Relaxed structures from a DFT study of the etch step (*Si)2(*SiCl)CCl + HCl(g) → (*Si)2CHCl + *SiCl2 (HCl breaking the C-Si dimer bond; C in place of the reacting Si atom) on Si(100)-(2×1), with one Cl on each dimer atom

They can include metastable forms, forms that only their symmetry keeps from distorting, and reference structures, such as a clean host or a free molecule. Many lattices were held, and may come from another functional. Learned potentials proposed many of the starting structures, and made any amorphous part.

A slab (1 C, 9 Cl, 17 H and 55 Si atoms), relaxed in r2SCAN+rVV10 with the first 32 atoms held:
82
Lattice="10.8715 0 0 0 10.8715 0 0 0 27.5" pbc="T T F"
H 0.805 0.805 6.004
H 6.24 0.804 6
H 1.913 1.913 6.004
H 7.35 1.914 6
H 3.523 3.523 6.004
H 8.958 3.522 6
H 4.63 4.63 6.004
H 10.068 4.632 6
H 0.804 6.24 6
H 6.241 6.241 6.004
H 1.914 7.35 6
H 7.348 7.348 6.004
H 3.522 8.958 6
H 8.959 8.959 6.004
H 4.632 10.068 6
H 10.066 10.066 6.004
Si 0 0 6.927
Si 5.436 0 6.927
Si 2.718 2.718 6.927
Si 8.154 2.718 6.927
Si 0 5.436 6.927
Si 5.436 5.436 6.927
Si 2.718 8.154 6.927
Si 8.154 8.154 6.927
Si 4.077 1.359 8.286
Si 9.513 1.359 8.286
Si 1.359 4.077 8.286
Si 6.795 4.077 8.286
Si 4.077 6.795 8.286
Si 9.513 6.795 8.286
Si 1.359 9.513 8.286
Si 6.795 9.513 8.286
Si 8.136 0.018 9.645
Si 5.474 2.679 9.622
Si 10.833 2.747 9.643
Si 2.69 5.464 9.633
Si 0.01 8.143 9.64
Si 5.407 8.192 9.644
Si 8.191 5.411 9.65
Si 2.743 10.833 9.65
Si 1.331 1.339 10.891
Si 4.09 4.063 10.862
Si 6.811 6.822 10.893
Si 9.506 9.516 10.94
Si 6.8 1.353 11.078
Si 9.524 4.082 11.121
Si 1.346 6.808 11.062
Si 4.071 9.499 11.123
Si 2.719 2.696 12.15
Si 5.452 5.436 12.153
Si 0 0.002 12.259
Si 8.148 8.153 12.26
Si 5.436 0.022 12.497
Si 8.129 2.719 12.495
Si 0.052 5.451 12.51
Si 2.703 8.1 12.513
Si 9.61 1.338 13.738
Si 3.983 1.485 13.699
Si 1.656 4.102 13.679
Si 6.668 4.173 13.699
Si 4.052 6.498 13.688
Si 9.449 6.861 13.746
Si 6.813 9.41 13.744
Si 1.291 9.575 13.748
C 3.222 4.927 14.536
Si 4.651 3.504 14.775
Si 2.223 0.529 14.924
Si 0.598 2.317 14.906
Si 7.626 5.929 14.926
Si 5.834 7.554 14.928
Si 8.638 10.385 14.946
Si 10.35 8.673 14.961
Cl 2.606 5.522 16.149
Cl 4.919 3.229 16.785
Cl 8.114 5.387 16.848
Cl 8.122 0.032 16.869
Cl 2.746 0.079 16.863
Cl 0.062 2.781 16.85
Cl 5.368 8.07 16.863
Cl 10.826 8.199 16.905
H 2.056 3.021 18.443
Cl 2.578 3.209 19.599

A slab (1 C, 9 Cl, 17 H and 55 Si atoms), relaxed in r2SCAN+rVV10 with the first 32 atoms held:
82
Lattice="10.8715 0 0 0 10.8715 0 0 0 27.5" pbc="T T F"
H 0.805 0.805 6.004
H 6.24 0.804 6
H 1.913 1.913 6.004
H 7.35 1.914 6
H 3.523 3.523 6.004
H 8.958 3.522 6
H 4.63 4.63 6.004
H 10.068 4.632 6
H 0.804 6.24 6
H 6.241 6.241 6.004
H 1.914 7.35 6
H 7.348 7.348 6.004
H 3.522 8.958 6
H 8.959 8.959 6.004
H 4.632 10.068 6
H 10.066 10.066 6.004
Si 0 0 6.927
Si 5.436 0 6.927
Si 2.718 2.718 6.927
Si 8.154 2.718 6.927
Si 0 5.436 6.927
Si 5.436 5.436 6.927
Si 2.718 8.154 6.927
Si 8.154 8.154 6.927
Si 4.077 1.359 8.286
Si 9.513 1.359 8.286
Si 1.359 4.077 8.286
Si 6.795 4.077 8.286
Si 4.077 6.795 8.286
Si 9.513 6.795 8.286
Si 1.359 9.513 8.286
Si 6.795 9.513 8.286
Si 8.135 0.018 9.645
Si 5.474 2.679 9.622
Si 10.833 2.747 9.643
Si 2.69 5.464 9.633
Si 0.01 8.143 9.64
Si 5.407 8.192 9.644
Si 2.744 10.833 9.65
Si 8.191 5.411 9.65
Si 1.331 1.339 10.89
Si 4.09 4.064 10.862
Si 6.812 6.822 10.893
Si 9.506 9.516 10.94
Si 6.8 1.353 11.078
Si 9.524 4.082 11.121
Si 1.346 6.809 11.062
Si 4.071 9.5 11.122
Si 2.719 2.697 12.148
Si 5.454 5.436 12.152
Si 0 0.003 12.258
Si 8.148 8.153 12.26
Si 5.436 0.022 12.496
Si 8.129 2.719 12.495
Si 0.051 5.452 12.509
Si 2.703 8.1 12.512
Si 9.61 1.337 13.738
Si 3.983 1.486 13.698
Si 1.656 4.102 13.677
Si 6.669 4.173 13.7
Si 4.052 6.499 13.687
Si 9.448 6.861 13.746
Si 6.812 9.41 13.743
Si 1.291 9.575 13.747
C 3.221 4.929 14.534
Si 4.649 3.505 14.774
Si 2.224 0.528 14.923
Si 0.599 2.316 14.905
Si 7.625 5.931 14.926
Si 5.834 7.555 14.927
Si 8.637 10.385 14.945
Si 10.35 8.674 14.96
Cl 2.604 5.528 16.146
Cl 0.068 2.783 16.849
Cl 4.914 3.231 16.784
Cl 8.122 0.032 16.869
Cl 2.748 0.075 16.86
Cl 8.109 5.393 16.851
Cl 5.368 8.07 16.862
Cl 10.825 8.205 16.905
H 2.078 2.99 18.463
Cl 2.603 3.139 19.623

A slab (1 C, 9 Cl, 17 H and 55 Si atoms), relaxed in r2SCAN+rVV10 with the first 32 atoms held:
82
Lattice="10.8715 0 0 0 10.8715 0 0 0 27.5" pbc="T T F"
H 0.805 0.805 6.004
H 6.24 0.804 6
H 1.913 1.913 6.004
H 7.35 1.914 6
H 3.523 3.523 6.004
H 8.958 3.522 6
H 4.63 4.63 6.004
H 10.068 4.632 6
H 0.804 6.24 6
H 6.241 6.241 6.004
H 1.914 7.35 6
H 7.348 7.348 6.004
H 3.522 8.958 6
H 8.959 8.959 6.004
H 4.632 10.068 6
H 10.066 10.066 6.004
Si 0 0 6.927
Si 5.436 0 6.927
Si 2.718 2.718 6.927
Si 8.154 2.718 6.927
Si 0 5.436 6.927
Si 5.436 5.436 6.927
Si 2.718 8.154 6.927
Si 8.154 8.154 6.927
Si 4.077 1.359 8.286
Si 9.513 1.359 8.286
Si 1.359 4.077 8.286
Si 6.795 4.077 8.286
Si 4.077 6.795 8.286
Si 9.513 6.795 8.286
Si 1.359 9.513 8.286
Si 6.795 9.513 8.286
Si 8.136 0.018 9.645
Si 5.474 2.679 9.622
Si 10.834 2.747 9.644
Si 2.69 5.464 9.633
Si 0.011 8.143 9.639
Si 5.407 8.192 9.644
Si 8.191 5.411 9.65
Si 2.743 10.834 9.65
Si 1.333 1.341 10.893
Si 4.089 4.063 10.862
Si 6.812 6.822 10.893
Si 9.508 9.516 10.939
Si 6.8 1.353 11.078
Si 9.525 4.083 11.122
Si 1.347 6.808 11.063
Si 4.071 9.5 11.122
Si 2.721 2.698 12.154
Si 5.453 5.435 12.152
Si 0.001 0.004 12.257
Si 8.149 8.154 12.258
Si 5.435 0.023 12.497
Si 8.131 2.718 12.495
Si 0.054 5.452 12.511
Si 2.702 8.102 12.513
Si 9.614 1.34 13.737
Si 3.981 1.484 13.704
Si 1.654 4.099 13.684
Si 6.67 4.173 13.699
Si 4.053 6.499 13.687
Si 9.451 6.864 13.744
Si 6.814 9.411 13.74
Si 1.292 9.58 13.747
C 3.223 4.928 14.538
Si 4.652 3.505 14.773
Si 2.222 0.531 14.932
Si 0.594 2.319 14.921
Si 7.629 5.931 14.923
Si 5.838 7.555 14.924
Si 8.637 10.389 14.941
Si 10.351 8.678 14.959
Cl 2.609 5.534 16.152
Cl 4.928 3.236 16.789
Cl 8.117 5.389 16.846
Cl 8.108 0.041 16.859
Cl 2.752 0.063 16.862
Cl 0.068 2.789 16.852
Cl 5.371 8.078 16.856
Cl 10.824 8.205 16.903
H 2.6 3.847 18.296
Cl 2.473 3.621 19.551

A slab (1 C, 9 Cl, 17 H and 55 Si atoms), relaxed in r2SCAN+rVV10 with the first 32 atoms held:
82
Lattice="10.8715 0 0 0 10.8715 0 0 0 27.5" pbc="T T F"
H 0.805 0.805 6.004
H 6.24 0.804 6
H 1.913 1.913 6.004
H 7.35 1.914 6
H 3.523 3.523 6.004
H 8.958 3.522 6
H 4.63 4.63 6.004
H 10.068 4.632 6
H 0.804 6.24 6
H 6.241 6.241 6.004
H 1.914 7.35 6
H 7.348 7.348 6.004
H 3.522 8.958 6
H 8.959 8.959 6.004
H 4.632 10.068 6
H 10.066 10.066 6.004
Si 0 0 6.927
Si 5.436 0 6.927
Si 2.718 2.718 6.927
Si 8.154 2.718 6.927
Si 0 5.436 6.927
Si 5.436 5.436 6.927
Si 2.718 8.154 6.927
Si 8.154 8.154 6.927
Si 4.077 1.359 8.286
Si 9.513 1.359 8.286
Si 1.359 4.077 8.286
Si 6.795 4.077 8.286
Si 4.077 6.795 8.286
Si 9.513 6.795 8.286
Si 1.359 9.513 8.286
Si 6.795 9.513 8.286
Si 8.136 0.017 9.648
Si 5.48 2.674 9.626
Si 10.857 2.733 9.645
Si 8.168 5.415 9.647
Si 2.686 5.466 9.634
Si 0.001 8.153 9.636
Si 5.421 8.17 9.642
Si 2.738 10.858 9.647
Si 1.362 1.362 10.95
Si 4.091 4.061 10.857
Si 6.793 6.795 10.943
Si 1.333 6.819 11.047
Si 9.505 9.521 10.954
Si 6.806 1.348 11.089
Si 9.503 4.06 11.065
Si 4.092 9.52 11.061
Si 2.766 2.742 12.222
Si 5.408 5.397 12.212
Si 10.866 0.015 12.283
Si 8.141 8.156 12.281
Si 10.846 5.447 12.426
Si 2.704 8.182 12.423
Si 8.169 2.701 12.492
Si 5.454 10.852 12.484
Si 1.542 4.164 13.615
Si 3.989 6.618 13.61
Si 4.015 1.416 13.708
Si 6.725 4.151 13.701
Si 9.442 6.839 13.735
Si 1.312 9.583 13.733
Si 9.612 1.318 13.801
Si 6.835 9.411 13.792
C 2.805 5.354 14.456
Si 2.219 0.535 14.937
Si 0.6 2.352 14.919
Si 7.612 5.939 14.935
Si 5.799 7.559 14.915
Si 10.42 8.604 14.934
H 3.458 4.706 15.042
Si 8.726 10.29 14.998
Si 5.372 2.785 15.06
Cl 1.882 6.275 15.703
Cl 6.68 1.559 16.03
Cl 4.443 3.663 16.694
Cl 2.757 0.066 16.868
Cl 0.138 2.849 16.863
Cl 8.069 5.397 16.868
Cl 5.291 8.026 16.855
Cl 10.83 8.2 16.918
Cl 8.545 10.433 17.056

A slab (1 C, 9 Cl, 17 H and 55 Si atoms), relaxed in r2SCAN+rVV10 with the first 32 atoms held:
82
Lattice="10.8715 0 0 0 10.8715 0 0 0 27.5" pbc="T T F"
H 0.805 0.805 6.004
H 6.24 0.804 6
H 1.913 1.913 6.004
H 7.35 1.914 6
H 3.523 3.523 6.004
H 8.958 3.522 6
H 4.63 4.63 6.004
H 10.068 4.632 6
H 0.804 6.24 6
H 6.241 6.241 6.004
H 1.914 7.35 6
H 7.348 7.348 6.004
H 3.522 8.958 6
H 8.959 8.959 6.004
H 4.632 10.068 6
H 10.066 10.066 6.004
Si 0 0 6.927
Si 5.436 0 6.927
Si 2.718 2.718 6.927
Si 8.154 2.718 6.927
Si 0 5.436 6.927
Si 5.436 5.436 6.927
Si 2.718 8.154 6.927
Si 8.154 8.154 6.927
Si 4.077 1.359 8.286
Si 9.513 1.359 8.286
Si 1.359 4.077 8.286
Si 6.795 4.077 8.286
Si 4.077 6.795 8.286
Si 9.513 6.795 8.286
Si 1.359 9.513 8.286
Si 6.795 9.513 8.286
Si 8.136 0.018 9.645
Si 5.474 2.679 9.622
Si 10.833 2.747 9.643
Si 2.69 5.464 9.633
Si 0.01 8.143 9.64
Si 5.407 8.192 9.644
Si 8.191 5.411 9.65
Si 2.744 10.833 9.65
Si 1.331 1.339 10.891
Si 4.089 4.063 10.862
Si 6.811 6.821 10.893
Si 9.506 9.516 10.94
Si 6.801 1.353 11.078
Si 9.524 4.082 11.121
Si 1.346 6.808 11.062
Si 4.071 9.499 11.122
Si 2.719 2.696 12.15
Si 5.453 5.435 12.153
Si 0 0.002 12.258
Si 8.148 8.152 12.26
Si 5.436 0.022 12.496
Si 8.129 2.719 12.496
Si 0.051 5.451 12.51
Si 2.703 8.1 12.513
Si 9.61 1.338 13.738
Si 3.983 1.485 13.699
Si 1.656 4.102 13.679
Si 6.668 4.173 13.7
Si 4.052 6.498 13.688
Si 9.449 6.861 13.746
Si 6.813 9.41 13.744
Si 1.291 9.575 13.748
C 3.222 4.927 14.535
Si 4.651 3.504 14.775
Si 2.224 0.529 14.925
Si 0.598 2.317 14.907
Si 7.626 5.929 14.926
Si 5.834 7.554 14.928
Si 8.639 10.385 14.946
Si 10.351 8.673 14.961
Cl 2.607 5.523 16.148
Cl 4.917 3.228 16.785
Cl 8.112 5.387 16.85
Cl 8.122 0.034 16.869
Cl 2.746 0.076 16.863
Cl 0.061 2.781 16.85
Cl 5.368 8.071 16.862
Cl 10.826 8.197 16.905
H 2.027 3.187 18.447
Cl 2.531 3.404 19.607

A slab (1 C, 9 Cl, 17 H and 55 Si atoms), relaxed in r2SCAN+rVV10 with the first 32 atoms held:
82
Lattice="10.8715 0 0 0 10.8715 0 0 0 27.5" pbc="T T F"
H 0.805 0.805 6.004
H 6.24 0.804 6
H 1.913 1.913 6.004
H 7.35 1.914 6
H 3.523 3.523 6.004
H 8.958 3.522 6
H 4.63 4.63 6.004
H 10.068 4.632 6
H 0.804 6.24 6
H 6.241 6.241 6.004
H 1.914 7.35 6
H 7.348 7.348 6.004
H 3.522 8.958 6
H 8.959 8.959 6.004
H 4.632 10.068 6
H 10.066 10.066 6.004
Si 0 0 6.927
Si 5.436 0 6.927
Si 2.718 2.718 6.927
Si 8.154 2.718 6.927
Si 0 5.436 6.927
Si 5.436 5.436 6.927
Si 2.718 8.154 6.927
Si 8.154 8.154 6.927
Si 4.077 1.359 8.286
Si 9.513 1.359 8.286
Si 1.359 4.077 8.286
Si 6.795 4.077 8.286
Si 4.077 6.795 8.286
Si 9.513 6.795 8.286
Si 1.359 9.513 8.286
Si 6.795 9.513 8.286
Si 8.135 0.018 9.645
Si 5.475 2.679 9.622
Si 10.834 2.747 9.644
Si 2.69 5.464 9.633
Si 0.01 8.143 9.64
Si 5.407 8.192 9.644
Si 2.744 10.833 9.65
Si 8.191 5.411 9.65
Si 1.331 1.338 10.891
Si 4.091 4.063 10.862
Si 6.812 6.822 10.892
Si 9.506 9.516 10.94
Si 6.8 1.353 11.078
Si 9.524 4.081 11.121
Si 1.346 6.809 11.061
Si 4.072 9.5 11.123
Si 2.719 2.696 12.148
Si 5.455 5.435 12.152
Si 0 0.002 12.258
Si 8.148 8.153 12.26
Si 5.436 0.023 12.497
Si 8.129 2.718 12.496
Si 0.051 5.451 12.508
Si 2.703 8.101 12.512
Si 9.609 1.336 13.738
Si 3.983 1.486 13.699
Si 1.656 4.103 13.677
Si 6.668 4.172 13.7
Si 4.053 6.499 13.685
Si 9.448 6.86 13.745
Si 6.812 9.41 13.745
Si 1.291 9.574 13.747
C 3.221 4.93 14.533
Si 4.648 3.506 14.774
Si 2.223 0.528 14.922
Si 0.599 2.316 14.905
Si 7.625 5.93 14.925
Si 5.833 7.554 14.928
Si 8.637 10.385 14.946
Si 10.349 8.673 14.959
Cl 2.601 5.534 16.142
Cl 0.064 2.784 16.847
Cl 4.913 3.234 16.784
Cl 8.129 0.029 16.873
Cl 2.75 0.07 16.859
Cl 8.109 5.393 16.85
Cl 5.366 8.066 16.864
Cl 10.821 8.206 16.905
H 2.066 3.05 18.491
Cl 2.578 3.265 19.647

A slab (1 C, 9 Cl, 17 H and 55 Si atoms), relaxed in r2SCAN+rVV10 with the first 32 atoms held:
82
Lattice="10.8715 0 0 0 10.8715 0 0 0 27.5" pbc="T T F"
H 0.805 0.805 6.004
H 6.24 0.804 6
H 1.913 1.913 6.004
H 7.35 1.914 6
H 3.523 3.523 6.004
H 8.958 3.522 6
H 4.63 4.63 6.004
H 10.068 4.632 6
H 0.804 6.24 6
H 6.241 6.241 6.004
H 7.348 7.348 6.004
H 1.914 7.35 6
H 3.522 8.958 6
H 8.959 8.959 6.004
H 4.632 10.068 6
H 10.066 10.066 6.004
Si 0 0 6.927
Si 5.436 0 6.927
Si 2.718 2.718 6.927
Si 8.154 2.718 6.927
Si 0 5.436 6.927
Si 5.436 5.436 6.927
Si 2.718 8.154 6.927
Si 8.154 8.154 6.927
Si 4.077 1.359 8.286
Si 9.513 1.359 8.286
Si 1.359 4.077 8.286
Si 6.795 4.077 8.286
Si 4.077 6.795 8.286
Si 9.513 6.795 8.286
Si 1.359 9.513 8.286
Si 6.795 9.513 8.286
Si 8.136 0.018 9.648
Si 5.479 2.675 9.627
Si 10.858 2.732 9.644
Si 8.169 5.415 9.647
Si 2.687 5.467 9.634
Si 0.001 8.153 9.636
Si 5.422 8.169 9.644
Si 2.739 10.857 9.648
Si 1.36 1.36 10.948
Si 4.091 4.061 10.859
Si 6.794 6.793 10.946
Si 1.335 6.82 11.047
Si 9.505 9.52 10.954
Si 6.806 1.349 11.089
Si 9.505 4.06 11.064
Si 4.093 9.521 11.065
Si 2.76 2.743 12.22
Si 5.41 5.394 12.218
Si 10.868 0.012 12.284
Si 8.141 8.156 12.282
Si 10.845 5.448 12.425
Si 2.705 8.181 12.426
Si 8.173 2.699 12.49
Si 5.454 10.855 12.49
Si 1.538 4.165 13.616
Si 3.989 6.616 13.616
Si 4.009 1.423 13.709
Si 6.732 4.146 13.704
Si 9.443 6.839 13.736
Si 1.314 9.582 13.737
Si 9.614 1.316 13.8
Si 6.836 9.41 13.796
C 2.804 5.348 14.459
Si 2.218 0.537 14.939
Si 0.597 2.352 14.92
Si 7.615 5.937 14.936
Si 5.801 7.557 14.919
Si 10.42 8.603 14.937
H 3.457 4.695 15.038
Si 8.73 10.291 15
Si 5.372 2.786 15.062
Cl 1.888 6.263 15.716
Cl 6.639 1.521 16.037
Cl 4.473 3.697 16.694
Cl 2.756 0.074 16.872
Cl 0.133 2.847 16.864
Cl 8.079 5.395 16.867
Cl 5.302 8.027 16.861
Cl 10.83 8.194 16.919
Cl 8.557 10.45 17.059
